DFT results

- HfRhSn in P-62c, (11-22) surface: r2SCAN surface energy 1.4 J/m2
- monazite-type neodymium arsenate: first-order quasi-harmonic phonons in HSE06 (with r2SCAN's k-mesh correction) volume at 300 K with vibrations by HSE06 13.48 Å³ per atom, share of the positive part of the expansion at 300 K that modes with a negative Grüneisen parameter cancel, by HSE06 1 %
- (0001)-oriented Y3VO6 surface in R-3: r2SCAN surface energy 1.3 J/m2
- Mg6TiO8 in Fm-3m, temperature: 300, mass of: Mg, mass: 87.6: Boltzmann equation in r2SCAN, with Mg's mass set to 87.6 share of the lattice thermal conductivity that is tunnelling between modes at 300 K by the Boltzmann equation in r2SCAN, with one element's mass changed 5.22 %, share of the heat-carrying phonons' scattering that is by four-phonon collisions at 300 K by the Boltzmann equation in r2SCAN, with one element's mass changed 6.0 %, free path beyond which half of the heat is carried at 300 K by the Boltzmann equation in r2SCAN, with one element's mass changed 60.9 nm, lattice thermal conductivity along a at 300 K by the Boltzmann equation in r2SCAN, with one element's mass changed 8.62 W/(m K), lattice thermal conductivity along b at 300 K by the Boltzmann equation in r2SCAN, with one element's mass changed 8.62 W/(m K), lattice thermal conductivity along c at 300 K by the Boltzmann equation in r2SCAN, with one element's mass changed 8.62 W/(m K)